{"formula": "α-quartz SiO2(10-10) with 7.6 vicinal silanols per nm²", "case": "surface O atom (bonded to Si, and to Hf of the adsorbate; 0.5 Å below the adsorbate-free surface's top heavy atom) beside the adsorbed product of the step O-H* + HfCl4 → O-HfCl3* + HCl, at a coverage of 0.76/nm²", "xc": "HSE06 ΔSCF on r²SCAN+rVV10 geometries", "remark": "its lab check passed, but had no case like this; the product may have lower forms", "O 1s BE (vs. E_vac of the adsorbate-free surface, one-point calibration to experiment) [eV]": 536.88, "XPS chemical shift of O 1s from the substrate component [eV]": -1.21}
{"formula": "hydroxylated m-HfO₂(-111) slab with 2.3 singly coordinated and 2.3 bridge-bonded OH groups per nm² of surface", "case": "O atom (bonded to C, and to Hf of the surface; O-C 1.28 Å, O-surface Hf 2.22 Å) of intact adsorbed Mo(CO)6, at a coverage of 0.76/nm²", "xc": "PBEsol ΔSCF on r²SCAN+rVV10 geometries", "remark": "its lab check passed, but had no case like this; a bond of the surface opens", "O 1s BE (vs. E_vac of the adsorbate-free surface, one-point calibration to experiment) [eV]": 536.56, "XPS chemical shift of O 1s from the substrate component [eV]": 1.21}